Computed values

## isolated slab with 8 metal-atom layers built from bulk ferroelectric Pca21 Hf0.5Zr0.5O2 in the (001) orientation, polar axis along c, alternating Hf/Zr layers, substitution of 2 F for one O, 2 per face per 26 Å² cell, face polarity labels taken from the as-cut slab
r2SCAN+rVV10 results
remark: not checked against measurements; the film left that phase as it relaxed, and what it became depends on the search
expansion (+) or contraction (−) of the 7–8 cation layer spacing relative to bulk (numbering starts at the face the polarization points toward): 11.5 %

## isolated slab with 8 metal-atom layers built from bulk ferroelectric Pca21 ZrO2 in the (011) orientation, polar c axis, Cl⁻ adsorption on the positive face and H⁺ adsorption on the negative face, 1 of each per 38 Å² surface cell
r2SCAN+rVV10 results
remark: not checked against measurements
expansion (+) or contraction (−) of the 7–8 cation layer spacing relative to bulk (numbering starts at the face the polarization points toward): -9.8 %